{"formula": "Co3Sn2Ge (cobalt tin germanide)", "sg": "P6/mmm", "xc": "DFT-r2SCAN", "enthalpy of formation [eV per atom]": 0.09}
{"formula": "pyrophanite (manganese(II) titanate)", "xc": "DFT-HSE06", "enthalpy of formation [eV per atom]": -2.75, "measured": "formation enthalpy -1358.6 kJ/mol (pyrophanite, 298.15 K)"}
{"formula": "K2PbNi2C4N4", "sg": "I4/mmm", "xc": "DFT-r2SCAN", "enthalpy of formation [eV per atom]": -0.12}
{"formula": "HgAs2 (mercury arsenide)", "sg": "P-3m1", "xc": "r²SCAN+D4", "enthalpy of formation [eV per atom]": 0.02}
{"formula": "Mn4AsCl5", "sg": "P2/m", "xc": "r²SCAN+U+rVV10", "enthalpy of formation [eV per atom]": -1.21}
{"formula": "LiNb3O6 (lithium niobium oxide)", "sg": "C2/m", "xc": "DFT-r2SCAN", "enthalpy of formation [eV per atom]": -2.70}
{"formula": "Li2MnS2", "sg": "Ibam", "xc": "DFT-r2SCAN", "enthalpy of formation [eV per atom]": -1.29}
{"formula": "CaHfO4H2", "sg": "Pnc2", "case": "spin polarization neglected", "xc": "r²SCAN+rVV10", "enthalpy of formation [eV per atom]": -2.69}
{"formula": "Fe2OCl4", "sg": "P-1", "xc": "r²SCAN+U+rVV10", "enthalpy of formation [eV per atom]": -1.11}
{"formula": "Na2Ta2W7H11", "sg": "I-4m2", "xc": "DFT-r2SCAN", "enthalpy of formation [eV per atom]": -0.08}
{"formula": "TlSrF3 (thallium strontium fluoride)", "sg": "R-3m", "xc": "DFT-r2SCAN", "enthalpy of formation [eV per atom]": -3.28}
{"formula": "Os6ZnB3 (osmium zinc boride)", "sg": "P-6m2", "xc": "DFT-PBE", "enthalpy of formation [eV per atom]": -0.10}
{"formula": "bismuth manganite", "sg": "Pnma", "xc": "DFT-PBE", "enthalpy of formation [eV per atom]": -1.40}
{"formula": "PrMgIrSn intermetallic", "sg": "F-43m", "xc": "DFT-r2SCAN", "enthalpy of formation [eV per atom]": -0.46}
{"formula": "CaAgSb (calcium silver antimonide)", "sg": "Pnma", "xc": "DFT-r2SCAN", "enthalpy of formation [eV per atom]": -0.80}
{"formula": "Bi2ErO4Cl", "sg": "P4/mmm", "xc": "DFT-PBE", "enthalpy of formation [eV per atom]": -2.04}
{"formula": "YbLuO3", "sg": "R3c", "xc": "DFT-r2SCAN", "enthalpy of formation [eV per atom]": -3.61}
{"formula": "YbAuAs (ytterbium gold arsenide)", "sg": "P6_3mc", "case": "spin polarization neglected", "xc": "DFT-r2SCAN", "enthalpy of formation [eV per atom]": -0.97}
{"formula": "Sr2BN5", "sg": "R-3m", "xc": "r²SCAN+rVV10", "enthalpy of formation [eV per atom]": -0.84}
{"formula": "Fr5Cu4O9", "sg": "P1", "xc": "DFT-r2SCAN", "enthalpy of formation [eV per atom]": -0.98}
{"formula": "CsMn2Te2 (cesium manganese telluride)", "sg": "Fmmm", "xc": "DFT-r2SCAN", "enthalpy of formation [eV per atom]": -0.74}
{"formula": "Mn3FeIr6 intermetallic", "sg": "Pmma", "xc": "DFT-r2SCAN", "enthalpy of formation [eV per atom]": -0.27}
{"formula": "Cs2MnBrCl4", "sg": "P4/mmm", "xc": "r²SCAN+U", "enthalpy of formation [eV per atom]": -1.77}
{"formula": "CoNi2TeO6", "sg": "R3", "xc": "DFT-r2SCAN", "enthalpy of formation [eV per atom]": -1.16}